compound, space group, system, functional, result
PtNi, -, "slab cut parallel to the (110) plane, ~12 Å thick ({100} of the parent cubic lattice), outermost Pt replaced by Fe", DFT-PBEsol, net magnetic moment 1.0 μB per atom
orthorhombic ordered Sc0.6In0.4N(010) slab, Immm, slab thickness = 6.9 Å, DFT-PBE, electron affinity 3.2 eV
rhombohedral InAgTe2(11-20) slab, R3m, slab thickness = 4.7 Å, DFT-PBE, surface energy 0.1 J/m²
NaBiSe2, Fd-3m, "(001) surface, 15.1 Å film", DFT (LDA), ionization potential 5.1 eV